Compound & Space group & System & Method & Remark & Result \\
\hline
TiNi$_5$ & F$\bar{4}$3m & - & MACE-MPA-0 (machine-learned potential) & - & minimum optical phonon frequency ω$_{min}$ at the Γ point (imaginary modes negative) 65.52 cm-1 \\
W2Se3S & - & sheet, +4.8% biaxial strain in its plane & PBE & doubtful & ionization potential 5.0 eV \\
HfTaN$_2$ & R3m & - & PBEsol & - & crystallographic density D$_x$ 11.73 g cm⁻³; mean nearest-neighbour (NN) spacing 2.048 Å; unit cell dimension a 3.388 Å; unit-cell parameter c 16.55 Å; ⟨d⟩ from the Ta site to its 4 NNs 2.046 Å \\
Cd$_3$InGaO$_6$ & R3m & at 10 GPa & PBEsol & - & calculated band gap E$_g$ 0.0 eV \\